At the r2SCAN level, a lithium interstitial defect complexed with a zinc-for-gallium substitution in GaAs (charge 0, atom: Li with 4 As at 2.46 to 2.53 Å, 1 Zn at 2.79 Å and 5 Ga at 2.88 to 2.95 Å, part of the defect) shows a ground-state Bader charge of Li of 0.84 e.
At the LAK on r2SCAN geometries level, an O atom (neighbours Ga at 1.83 Å (which has 4 O), Ga at 1.87 Å (4 O), Zn at 1.97 Å (4 O); 2.84 Å from the defect) at an O vacancy holding one H (charge +1; as H on metal; the missing O was bonded to 3 Ga; nearest metals Ga at 1.8 Å, Ga at 1.9 Å, Ga at 2.9 Å, Ga at 3.5 Å and Zn at 3.5 Å) in amorphous Ga-Zn oxide (Ga:Zn = 2:1) (remark: such values missed their lab check; a learned potential made the glass; the sign means little, as η is near 1) shows a ¹⁷O quadrupolar coupling constant C_Q of 5.30 MHz and an asymmetry η$_{Q}$ of the quadrupole coupling tensor of 0.95.
At the HSE06 on r2SCAN geometries level, a Ga atom (bonded to 4 O; 1.60 Å from the defect) at an O vacancy (charge +2; the missing O was bonded to 2 Ga and 1 Zn; nearest metals Ga at 1.6 Å, Ga at 2.0 Å, Zn at 2.4 Å, Ga at 3.3 Å and Zn at 3.3 Å) in non-crystalline In–Ga–Zn oxide with [In]:[Ga]:[Zn] = 1:3:6 (remark: such values missed their lab check; a learned potential made the glass; includes a lasting rearrangement of the glass; the sign means little, as η is near 1) shows a ⁷¹Ga quadrupole coupling C_Q (eQV_zz/h) of -14.4 MHz.
According to HSE06 on r2SCAN geometries, ZnSe (F-43m) with Al on 3.12% of the Zn sites (6.9×10²⁰ cm⁻³) (periodic array of neutral dopants, at the undoped r2SCAN lattice, no spin-orbit coupling) (remark: this method missed its lab check; the sampled k-points may miss some valleys) has an absorption-edge blueshift for the pristine host with as many added electrons and a uniform compensating background of 1.273 eV, an electron optical effective mass (undoped host, same electron concentration, jellium background) of 0.364 m_e and an unscreened ħω_p (undoped host, same electron count, jellium background) of 1.61 eV.
At the r2SCAN+rVV10 level, a neutral Pb atom on Si's site in Br-covered Si(001)-2×1 (2.36 nm² cell) shows a mean Pb–host bond length with Pb in the top atomic layer of 2.65 Å, an average bond length between Pb in the second atomic layer and its host neighbors of 2.61 Å, a mean Pb–host bond distance at a third-layer site between the dimer rows of 2.59 Å, a mean lead–host bond length in the third atomic layer under a dimer row of 2.58 Å, a mean Pb–host bond distance at a fourth-layer site between the dimer rows of 2.60 Å and a mean Pb–host bond length in the fourth atomic layer (under a dimer row) of 2.56 Å.
According to rev-vdW-DF2, the band of the O-H stretch of OH bonded to Si (one mode per cell) at the reacting site after the step Mg-O-H* + HfCl4 → Mg-O-HfCl3* + HCl (earlier: MgCp2 binds at O-H and loses Cp as CpH, then H2O replaces the grafted group's Cp with OH, releasing CpH) on OH-terminated α-cristobalite SiO$_{2}$(101) with 4.9 single Si-OH groups per nm² (1.6 nm² supercell) (remark: such values missed their lab check in r2SCAN+rVV10; the product may have lower forms) has a harmonic wavenumber of 3708 1/cm.
According to LC-ωPBE-D3(BJ)/SMD//B3LYP-D4, Si-Si bond cleavage in SiF$_{3}$-SiH(SiH$_{3}$)$_{2}$ (a cluster model of silicon) by OH⁻ in aqueous solution (3 additional explicit water molecules, 1 M etchant, associative mechanism) (remark: this method missed its lab check) has an overall free-energy barrier ΔG‡ (25 °C, largest climb from the reactants or any earlier minimum) of 70.9 kJ/mol and a log10(k$_{Eyring}$/s⁻¹) per bond at 25 °C with 1 mol/L etchant of 0.4.
According to binary-encounter-Bethe (BEB) theory on G0W0 levels//ωB97X-D3(BJ), gaseous TiCpH2 (name: (cyclopentadienyl)dihydridotitanium) (remark: not checked against measurements) has a total ionisation cross section σ$_{ion}$ for 50 eV electrons of 16.0 Å², a total ionisation cross section σ$_{ion}$ for 70 eV electrons of 16.7 Å², a total ionisation cross section σ$_{ion}$ for 100 eV electrons of 16.1 Å², a total ionisation cross section σ$_{ion}$ for 200 eV electrons of 12.7 Å², a total ionisation cross section σ$_{ion}$ for 500 eV electrons of 7.47 Å² and a total ionisation cross section σ$_{ion}$ for 1000 eV electrons of 4.53 Å².
At the BEEF-vdW on rescaled rev-vdW-DF2 geometries level, H-substituted Mo(110) (one host atom replaced in the top layer) (H displaced to one side of the vacant site, energy includes forming the vacancy) (remark: the same calculation in rev-vdW-DF2 missed its lab check on pure metals; metastable, as the impurity lies lower away from the site) shows a ΔE$_{sub}$ for H replacing Mo, gas-phase ½ H$_{2}$ and solid Mo references of 0.94 eV and a segregation energy relative to the equivalent site 4.4 Å below the surface (negative if this site is favored) of -1.80 eV.
According to PBEsol ΔSCF on r2SCAN+rVV10 geometries, a surface W atom (bonded to 2 O, H and 10 W; 1.2 Å below the adsorbate-free surface's top heavy atom; one of 2 alike) beside the adsorbed product of the step H2 → H* + H* (H2 dissociates at a bond to H) on (110) surface of tungsten with a 2×1 superstructure of oxygen in threefold hollows at half-monolayer coverage (θ = 0.88 nm⁻²) (remark: its lab check passed, but had no case like this; the product may have lower forms) has a binding energy of the W 4f7/2 photoemission line (zero at the Fermi level, calibrated using one measured line) of 31.76 eV and a XPS chemical shift of W 4f7/2 from the substrate component of 0.37 eV.
At the r2SCAN+rVV10 level, perovskite SrZrO3 with 1 Sc for Zr and 1 interstitial H in 8 formula units (lowest arrangement found, stress-free, space group P1) (remark: not checked against measurements) shows a maximum oxygen offset with respect to its site in the ideal structure of 0.54 Å, an average bond length at the H sites of 0.980 Å, a length of the shortest bond to any hydrogen atom of 0.980 Å and an effective coordination number (ECN) of hydrogen of 1.
At the HISS level, an S vacancy with added NH near the interface of amorphous HfO$_{2}$ on single-layer MoS$_{2}$ (located in the single layer of MoS$_{2}$, 1.5 Å off interface #1) (remark: one site in one model; shallow levels aren't counted; the passivant doesn't stay bonded at the defect; includes a wider rearrangement of the stack) shows a ground-state charge for an electron chemical potential at the VBM of monolayer MoS$_{2}$ of 2 e and an equilibrium charge state (E$_{F}$ at the 1L-MoS$_{2}$ CBM) of 0.00 e.
At the r2SCAN+rVV10 level, a 6-atom Rh cluster adsorbed on Si(111) whose top Si atoms each carry one CH$_{3}$ (lowest-energy isomer identified, without surface reaction) (remark: this method missed its lab check; an atom lies within the surface; the lowest form lies wholly beneath the top layer; the flat form isn't level) shows an energy per atom relative to the bulk metal of 0.15 eV, an average energy per atom needed to remove all atoms of the cluster from the surface to vacuum as free atoms of 5.64 eV, a splitting energy into 4-atom + 2-atom adsorbed clusters of 1.52 eV and a splitting energy into 3-atom + 3-atom adsorbed clusters of 1.73 eV.
According to r2SCAN with a full core hole, an O atom (neighbours Ga at 1.82 Å (which has 4 O), Ga at 1.89 Å (5 O), Ga at 1.97 Å (6 O)) in amorphous indium-gallium oxide (1:5 In:Ga) (quenched sample no. 7, free of defects, convolved with a 1 eV broadening function, energies calibrated on the observed peak of ZnO) (remark: not checked against measurements; a learned potential made the glass) has an O K-edge absorption cross section at the 1st of 4 peaks of 0.89 Mb, a cross section at the 2nd of 4 maxima in the O K-edge NEXAFS of 0.89 Mb, a peak absorption cross section σ$_{peak}$ at the oxygen K edge (3rd peak out of 4) of 0.85 Mb and an O K-edge XAS peak cross-section (peak 4 of 4) of 0.41 Mb.
According to DD-r2SCAN, an indium-site vacancy complexed with a tin-for-indium substitution in CuAu-I ordered In$_{0.5}$Ga$_{0.5}$As (chemically ordered alloy, most stable configuration at every charge state) (remark: not checked against measurements) has a relaxation volume at charge -1, Fermi level at the top of the valence band of -26.1 Å3, a ΔV$_{rel}$ (q = -1, E$_{F}$ = E$_{C}$) of -42.1 Å3, a dΔE_f/dε for (001) in-plane biaxial strain (positive in tension), q = -1, ε$_{F}$ = 0 at the VBM of 203 meV/%, a minimum strain derivative of the defect formation energy over orientations, uniaxial tension along [100] of the tetragonal cell, charge state -1, Fermi level at the VBM of 57 meV/% and a strain coefficient of the formation energy (tension positive) for uniaxial loading along [100] of the tetragonal cell with free lateral relaxation, most positive over orientations, charge -1, Fermi level at E$_{V}$ of 142 meV/%.
According to HSE06//r2SCAN+rVV10, initially clean rutile GeO$_{2}$(110) with 8.4 adsorbed HBr molecules per nm² (surface unit cell of 1.07 nm²) (remark: a rebuilt layer, which a real surface needn't reach; sensitive to the slab's thickness) has a shift of the vacuum level from the unmodified surface, relative to the potential deep in the slab of -1.55 eV.